According to PBEsol+D3(BJ), the (100) face of aluminum monoxycarbide (Al2CO) in Ima2, #46 (7.9 Å film) has an ionization energy of 4.8 eV.
At the HSE06 level, ordered Ge0.1Si0.9 in R3m, #160 shows a calculated largest E_g near the Fermi energy of 1.128 eV and a calculated gap between the highest occupied and lowest unoccupied levels of 1.128 eV.
According to PBE+D3, neutral H at an interstitial site in trigonal selenium (27-atom cell) (remark: doubtful) has a total magnetization of the cell of 0.333 Bohr magnetons and a maximum atom-resolved spin moment of 0.161 Bohr magnetons.
At the PBE level, the (110) surface of TiWSi4 in F222 (8.2 Å film) shows a vacuum work function of 4.3 eV.
According to PET-OMat-S (machine-learned potential), a (010)-oriented HfMoSi surface in Pnma, #62 (6.9 Å film) has a specific surface energy of 2.6 J m⁻².
According to rev-vdW-DF2, a (10-11)-oriented ilmenite lithium niobate surface (8.7 Å film) has an ionization energy of 7.6 eV.
At the HSE06@PBE level, a sheet of ordered HfS1.25Se0.75 in Cm, #8 (2 layers) shows a calculated electronic band gap of 1.7 eV.
At the SCAN level, a (101)-oriented ordered Sr0.5Ca0.5 surface in P4/mmm, #123 (13.4 Å film) shows a calculated electronic band gap of 0.0 eV.
At the PBEsol level, a neutral missing Nb atom in ordered LiTa0.5Nb0.5O3 in R3, #146 (40-atom cell) shows a total magnetization of the cell of 5 Bohr magnetons and a maximum atom-resolved spin moment of 0.818 Bohr magnetons.
At the optB88-vdW level, the (11-20) surface of ZnSiN2 in R3m (6.1 Å film) shows an electron affinity of 4.4 eV.
At the PBEsol level, TaW2Mo2 in I4/mmm, #139 shows a calculated electronic band gap of 0.0 eV.
At the MACE-MPA-0 (machine-learned potential) level, Ca3MgF8 in Pm-3m, #221 shows a volume of 13 Å3/atom.